First-principles data

1. CaF2 (Fm-3m), Ti dopant on a Ca site (Ti_Ca), under the most favourable growth conditions for the dopant, Δμ_Ti = -0.19 eV and Δμ_Ca = -3.08 eV relative to the elemental phases: r2SCAN with HSE06 band edges (remark: not checked against measurements) formation energy with Fermi level at valence band top (charge +2) -9.41 eV, formation energy with Fermi level at valence band top (charge +1) -5.63 eV, formation energy with Fermi level at valence band top (charge 0) 0.23 eV, formation energy with Fermi level at valence band top (charge -1) 9.55 eV, formation energy with Fermi level at valence band top (charge -2) 18.58 eV, formation energy with Fermi level in mid gap -0.91 eV
2. Σ77 (8-23)[11-2] symmetric tilt grain boundary in CsCl-type RuAl: RPBE (remark: not checked against measurements) grain boundary energy 1.608 J/m²
3. oxidation of the Si–H bond in the SiGeSn cluster model Si(SiH3)(SnH3)(OH)–H by H2O2 in aqueous solution, 3 extra explicit waters, c(etchant) = 1 mol/L, oxidation in one step: LC-ωPBE-D3(BJ)/SMD//B3LYP-D4 (remark: this method missed its lab check; B3LYP-D4 and ωB97M-V disagree, so the saddle may be misplaced; a lower path may exist) Gibbs energy barrier at 25 °C (largest rise from the reactants or any minimum reached first) 184.4 kJ/mol, log10 of the Eyring rate per bond in s⁻¹ (25 °C, 1 mol/L of etchant) -19.5
4. amorphous SiO2 with 4.1 OH per nm², reaction Ru(tmm)(CO)3 → Ru(tmm)(CO)2* + CO (Ru(tmm)(CO)3 = tricarbonyl(trimethylenemethane)ruthenium) at a full inhibitor layer of (dimethylamino)trimethylsilane (bound by SiMe3(NMe2) + H* → SiC3H9* + C2H7N; 2.8 per nm²), less one molecule per cell,, 1.45 nm² cell, gas at 10 Pa: transition-state theory on r2SCAN+rVV10 (remark: not checked against measurements; one patch of a glass that a learned potential made; the slab has a lower form; with estimated vibrations) Arrhenius activation energy of the reaction from the adsorbed state (250 °C) 1.88 eV, log10 of the prefactor of the reaction from the adsorbed state in s⁻¹ (250 °C) 11.9, log10 of the rate constant of the reaction from the adsorbed state in s⁻¹ (250 °C) -6.2, log10 of the reverse rate constant in s⁻¹ (250 °C) 8.7, Arrhenius activation energy of desorption of the gaseous product (250 °C) 0.24 eV, log10 of the prefactor of desorption of the gaseous product in s⁻¹ (250 °C) 15.1
5. As_2O≡Ga• centre near the interface of Al2O3 on Ga-terminated GaAs(001), 0.8 Å into the GaAs from interface 1, the upper cation-terminated (001) face of GaAs against Al2O3, total charge 0, reaction: Ga• + H2 → Ga-H + H: r2SCAN+rVV10 + transition-state theory with a kT/h prefactor (remark: one path at one site in one model; the released atom ends up bonded, not free; the H2 is bound to the site; not checked against measurements) log10 of the zero-point-corrected forward rate per second (at 125 °C) 6.2, log10 of the zero-point-corrected forward rate per second (at 400 °C) 9.2, log10 of the zero-point-corrected reverse rate per second (at 125 °C) 4.0, log10 of the zero-point-corrected reverse rate per second (at 400 °C) 7.9
6. SiH3SiH2SiH2 surface species on a CoSi2(111) slab with silicon termination: r2SCAN+rVV10//rev-vdW-DF2 (remark: the same calculation in rev-vdW-DF2 missed its lab check; a pose with a barely broken bond is lower; some starts fell apart, so it may be short-lived) formation energy (against SiH4(g) and H2(g)) -1.11 eV
7. MgO, C dopant on an O site (C_O), lowest-energy structure taken separately for each charge: DD-r2SCAN (remark: not checked against measurements) transition level above valence band (-1/-2) 6.33 eV, pressure coefficient of the transition level's height above the valence band (-1/-2) 37 meV/GPa, pressure coefficient of the transition level's depth below the conduction band (-1/-2) 28 meV/GPa
8. bare W(110) slab, reaction [C2H6N]* + Hf(OtBu)4 → OtBu* + [C2H6N]Hf(OtBu)3 (Hf(OtBu)4 = tetrakis(tert-butoxo)hafnium) at a full inhibitor layer of bis(dimethylamino)dimethylsilane (bound by SiMe2(NMe2)2 → SiC4H12N* + C2H6N*; 1.3 per nm²), supercell area of 1.48 nm²: optB88-vdW//r2SCAN+rVV10 (remark: not checked against measurements; from a constrained structure, not a true saddle) transition-state energy (relative to the separated reactants) 3.19 eV, activation barrier (from the adsorbed state) 4.36 eV
9. gaseous SiHCl3, p = 10 Pa, p(N2) = 100 Pa: unimolecular rate theory on PBE0-D3(BJ) (remark: the same calculation in ωB97M-V missed its lab check on main-group rates) log10 of the total one-step unimolecular decomposition rate in s⁻¹ (100 °C) -24.3, log10 of the total one-step unimolecular decomposition rate in s⁻¹ (200 °C) -16.2, log10 of the total one-step unimolecular decomposition rate in s⁻¹ (300 °C) -11.0, log10 of the total one-step unimolecular decomposition rate in s⁻¹ (400 °C) -7.4, temperature at which the total one-step unimolecular decomposition rate reaches 0.01 s⁻¹ 660 °C
10. the gas-phase reaction B(OEt)3 + NH3 → B(NH2)(OEt)2 + EtOH: CCSD(T)//PBE0-D3(BJ) (remark: not checked against measurements) reaction enthalpy at 298 K 40.7 kJ/mol
11. Pbcn Hf0.5Zr0.5O2 (011) slab in vacuum (5 cation layers), clean slab, Hf and Zr on alternating planes, indexed to a 4.9 × 5.7 × 5.2 Å bulk cell: r2SCAN on r2SCAN+rVV10 geometries (remark: not checked against measurements) energy of the crystal that it was cut from relative to the bulk monoclinic (P21/c) phase 107.4 meV per cation
12. amorphous SiO2 with one OH group per six Si atoms (Si36O75H6 model), one NH3 molecule, at rest in the lowest-energy site of one cell, centered 2.4 Å from the nearest atom of the pristine glass, shortest contact N–H 1.62 Å: r2SCAN+rVV10 (remark: the glass is a bond-switching model) harmonic wavenumber of the guest with the glass held still (7th highest mode) 490 cm-1, harmonic wavenumber of the guest with the glass held still (8th highest mode) 470 cm-1, harmonic wavenumber of the guest with the glass held still (9th highest mode) 250 cm-1, harmonic wavenumber of the guest with the glass held still (10th highest mode) 190 cm-1, harmonic wavenumber of the guest with the glass held still (11th highest mode) 160 cm-1, harmonic wavenumber of the guest with the glass held still (12th highest mode) 130 cm-1
13. 4H-SiC (P63mc), B on Si's site next to a vacancy of C, on the hexagonal site of C and the quasi-cubic site of Si, net spin 1 μB at charge 0 and 0 μB at charge -1: HSE06 hybrid DFT (remark: such values missed their lab check) emission width at 0 K (hole capture at charge -1) 0.39 eV
14. gaseous Se(iPr)2, name: diisopropylselenium: ωB97M-V//ωB97X-D3(BJ) (remark: not checked against measurements; the ion is at best metastable) adiabatic electron affinity (the anion is in loosely held pieces) -0.45 eV
15. free pair of neutral arsenic and bromine atoms, minimum-energy electronic state among those found: scalar-relativistic r2SCAN highest occupied orbital energy (1.2 Å apart) -3.50 eV, highest occupied orbital energy (1.3 Å apart) -3.66 eV, highest occupied orbital energy (1.4 Å apart) -3.85 eV, highest occupied orbital energy (1.5 Å apart) -4.06 eV, highest occupied orbital energy (1.6 Å apart) -4.29 eV, highest occupied orbital energy (1.8 Å apart) -4.76 eV
16. La4Al5Br2 (Cmmm), r2SCAN-relaxed structure, c < a < b: LAK product ρλ of resistivity and mean free path (constant mean free path, along a) 73.2 ×10⁻¹⁶ Ω m², product ρλ of resistivity and mean free path (constant mean free path, along b) 63.4 ×10⁻¹⁶ Ω m², product ρλ of resistivity and mean free path (constant mean free path, along c) 35.6 ×10⁻¹⁶ Ω m², product ρλ of resistivity and mean free path (constant mean free path, from the conductivity's mean over directions) 52.1 ×10⁻¹⁶ Ω m²
17. Si (Fd-3m), ordered alloy formed by replacing 1 out of every 16 Si atoms with Al, Si15Al (F-43m), uncharged cell, pure shear stress on (111) along [11-2], other stresses zero: r2SCAN meta-GGA true shear stress (at 42% shear strain) 7.99 GPa
18. pristine monoclinic HfO2(-111), O atom (bonded to H and C, and to Hf of the surface; donating an H bond to O) of intact adsorbed iPrOH, adsorbate coverage of 0.76 per nm²: r2SCAN+rVV10 bond length O-H 1.04 Å, bond length O-C 1.45 Å, bond length O-Hf (to the surface) 2.21 Å, hydrogen-bond length from H to its acceptor (donated to O) 1.50 Å, height above the adsorbate-free surface's top heavy atom 0.7 Å
19. gaseous chd, name: 1,3-cyclohexadiene: binary-encounter-Bethe (BEB) theory on Hartree-Fock orbitals with an ωB97M-V threshold (remark: not checked against measurements) electron-impact ionization rate coefficient (Maxwellian electrons, kT = 2 eV) 5.2e-16 m³/s, electron-impact ionization rate coefficient (Maxwellian electrons, kT = 3 eV) 3.4e-15 m³/s, electron-impact ionization rate coefficient (Maxwellian electrons, kT = 5 eV) 1.9e-14 m³/s, electron-impact ionization rate coefficient (Maxwellian electrons, kT = 10 eV) 9.6e-14 m³/s
20. amorphous In-Ga-Zn oxide (In:Ga:Zn = 2:1:3), O atom (bonded to 1 In and 2 Zn at 1.84 to 2.09 Å), defect-free, quenched sample 2: LAK on r2SCAN geometries (remark: such values missed their lab check; a learned potential made the glass) quadrupole coupling C_Q of ¹⁷O 5.17 MHz
21. the reaction CH4* → CH3* + H* on Ir(111) precovered with 5.8 I per nm², 1.03 nm² cell: rev-vdW-DF2 (remark: this method missed its lab check on clean surfaces' barriers) activation barrier from the adsorbed reactant 0.89 eV, reverse activation barrier from the separately adsorbed products 0.83 eV, energy of the transition state relative to the gas-phase reactant 0.66 eV, energy of the transition state less that on the clean surface, both relative to the gas 0.21 eV
22. amorphous Si3N4 terminated with 4.3 F atoms and 4.3 NH groups per nm², etch step F2(g) → F (on a further H) + F (on a further N), with the surface's N-H parted, which frees HF (the first reaction of F2 near the Si-N back bond of (*N)3SiF), at a site with one N that starts bonded to Si at 1.74, Si at 1.77 and Si at 1.79 Å, 1.16 nm² cell: r2SCAN+rVV10 (remark: one patch of a glass that a learned potential made; one site of one small amorphous model; the surface is metastable, as it has a lower form) zero-point correction to the adsorption energy before reaction 0.01 eV
23. free pair of neutral lithium and rhodium atoms, lowest-energy state found, classical scattering from the repulsive branch, Rh incident on Li at rest, as a function of laboratory energy: scalar-relativistic r2SCAN (remark: not checked against measurements) nuclear stopping cross section (at 1583 eV) 349 eV Å², nuclear stopping cross section (at 4748 eV) 563 eV Å², nuclear stopping cross section (at 15828 eV) 833 eV Å², nuclear stopping cross section (at 47484 eV) 986 eV Å²
24. gas-phase reaction Rh(acac)3 → Rh(acac)2 + acac, acac: acetylacetonate: ωB97M-V//PBE0-D3(BJ) (remark: not checked against measurements) reaction enthalpy at 298 K 276.8 kJ/mol